formula	case	theory	remark	standard Gibbs energy change at 25 °C [kJ/mol]
aqueous conversion of [Ga(C4H4O4)(H2O)5]⁺ (octahedral, singlet, ligand bound by 1 carboxyl O) to [Ga(C4H5O4)(OH)(H2O)3]⁺ (octahedral, singlet, ligand bound by 2 carboxyl O, protonated at carboxyl O)	balanced by liquid water; ligand, in any protonation state: succinate	r2SCAN-D4/SMD//B3LYP-D4 with no outer waters	not checked against measurements	0.3
aqueous conversion of [VO(OH)3] (tetrahedral, singlet) to [VO(OH)3(H2O)] (trigonal bipyramidal, singlet)	H₂O(l) used to balance the equation	ωB97M-V/SMD//B3LYP-D4 with no outer waters	not checked against measurements	16.4